DFT results

AlAsO₄ (Cmmm, No. 65) by DFT (PBEsol) => wavenumber of the lowest-lying optical phonon at the Brillouin zone centre (negative if imaginary) 165.7 cm^-1, mean high-frequency relative permittivity 4.095, direction-averaged n(0) 2.024; vs measured: AlAsO4 (trigonal, P3121): refractive index = 1.596 (at 589.6 nm)
Ba2SCl2 (P-3m1) by optB88-vdW => wavenumber of the lowest-lying optical phonon at the Brillouin zone centre (negative if imaginary) 64.48 cm^-1
PdCuNiSn₂ (P3m1, No. 156) by HSE06 hybrid DFT => wavenumber of the lowest-lying optical phonon at the Brillouin zone centre (negative if imaginary) 87.69 cm^-1
V₂TaIr (P4₂/mmc, No. 131) by DFT (PBEsol) => wavenumber of the lowest-lying optical phonon at the Brillouin zone centre (negative if imaginary) 114.3 cm^-1, 300 K lattice-scattering resistivity in the basal plane 33.91 μΩ-cm, phonon-limited electrical resistivity ρ_c at 300 K 35.51 μΩ-cm, electron-phonon coupling parameter 0.427, electron MFP at 300 K 4.487 nm
Rb₂CaMgF₆ (Fm3̄m, No. 225), at 3 gigapascals by DFT (PBEsol) => wavenumber of the lowest-lying optical phonon at the Brillouin zone centre (negative if imaginary) 67.74 cm^-1
SrPbFeBiO6 (F-43m), on the lattice of SrPbFeNbO6 by DFT (PBEsol) (remark: doubtful) => wavenumber of the lowest-lying optical phonon at the Brillouin zone centre (negative if imaginary) -185.8 cm^-1
AuAlTe2 (I-42d) by r2SCAN meta-GGA => wavenumber of the lowest-lying optical phonon at the Brillouin zone centre (negative if imaginary) 19.20 cm^-1
Ru₆ZnSi (P4/mmm, No. 123) by DFT (PBEsol) => wavenumber of the lowest-lying optical phonon at the Brillouin zone centre (negative if imaginary) 86.69 cm^-1
BaPdSe2O6 (C2/c) by r2SCAN meta-GGA => wavenumber of the lowest-lying optical phonon at the Brillouin zone centre (negative if imaginary) 30.65 cm^-1, mean high-frequency relative permittivity 3.609, direction-averaged n(0) 1.900
BaInO₆I (P312, No. 149) by DFT (PBEsol) => wavenumber of the lowest-lying optical phonon at the Brillouin zone centre (negative if imaginary) 92.51 cm^-1, mean high-frequency relative permittivity 3.500, direction-averaged n(0) 1.871, birefringence Δn (n_e − n_o) -0.135
Si₆CSn₂Ge₃ (C2, No. 5), (001)-plane biaxial strain: +1.6%, cell clamped out of plane by DFT (PBEsol) => wavenumber of the lowest-lying optical phonon at the Brillouin zone centre (negative if imaginary) 71.07 cm^-1
TaMnFeSn (F4̄3m, No. 216) by PET-OMat-S (machine-learned potential) => wavenumber of the lowest-lying optical phonon at the Brillouin zone centre (negative if imaginary) 153.8 cm^-1
Pd₂AuIn (P4/mmm, No. 123) by r2SCAN meta-GGA => wavenumber of the lowest-lying optical phonon at the Brillouin zone centre (negative if imaginary) 95.82 cm^-1
hexagonal Gd2O3 (P-3m1), +2.25% shear strain between [1-100] and [0001] by DFT (PBEsol) => wavenumber of the lowest-lying optical phonon at the Brillouin zone centre (negative if imaginary) 102.9 cm^-1
TaNbPt₂Au₈ (C2/m, No. 12), same cell size and shape as TaNbPt₂Pd₈ by DFT (PBEsol) => wavenumber of the lowest-lying optical phonon at the Brillouin zone centre (negative if imaginary) 67.05 cm^-1
K3Sc3Se2STe3 (Cm), +1.6% uniaxial strain along [100], other dimensions held by r2SCAN meta-GGA => wavenumber of the lowest-lying optical phonon at the Brillouin zone centre (negative if imaginary) 85.16 cm^-1, mean high-frequency relative permittivity 6.513, direction-averaged n(0) 2.552
CdLa₃O (Pm3̄m, No. 221), uniaxial ε_[110] = +2%, ε_⊥ = 0 by PET-MAD-S 1.6 (machine-learned potential) => wavenumber of the lowest-lying optical phonon at the Brillouin zone centre (negative if imaginary) 58.44 cm^-1
SnSiC (P3̄m1, No. 164) by HSE12s => wavenumber of the lowest-lying optical phonon at the Brillouin zone centre (negative if imaginary) 83.50 cm^-1
Sn₂PbSi (I4̄2d, No. 122), [110] axis strained uniaxially by +2% by r2SCAN meta-GGA => wavenumber of the lowest-lying optical phonon at the Brillouin zone centre (negative if imaginary) 34.94 cm^-1
baddeleyite (ZrO₂), at 15 gigapascals by r2SCAN meta-GGA => wavenumber of the lowest-lying optical phonon at the Brillouin zone centre (negative if imaginary) 192.5 cm^-1, average lattice thermal conductivity at 300 K 17.98 W/mK, isotropic average of the lattice thermal conductivity tensor at 300 K in the absence of isotopic disorder 18.25 W/mK; vs measured: ZrO2 (monoclinic, P21/c) at ambient pressure: thermal conductivity = 7.1 W/(m K) (ceramic, 298 K)
NbW₂Ir₃ (P4/mmm, No. 123) by DFT (PBEsol) => wavenumber of the lowest-lying optical phonon at the Brillouin zone centre (negative if imaginary) 76.88 cm^-1, 300 K lattice-scattering resistivity in the basal plane 8.407 μΩ-cm, phonon-limited electrical resistivity ρ_c at 300 K 13.77 μΩ-cm, electron-phonon coupling parameter 0.437, electron MFP at 300 K 9.178 nm
ZrTi₅N₆ (P3̄m1, No. 164) by PET-OMAD-S (machine-learned potential) => wavenumber of the lowest-lying optical phonon at the Brillouin zone centre (negative if imaginary) 111.7 cm^-1
Zn₅S₄Te (I4̄m2, No. 119) by SevenNet-0 (machine-learned potential) => wavenumber of the lowest-lying optical phonon at the Brillouin zone centre (negative if imaginary) 47.39 cm^-1
ScCuTe2 (P-421m) by GAM => wavenumber of the lowest-lying optical phonon at the Brillouin zone centre (negative if imaginary) 11.83 cm^-1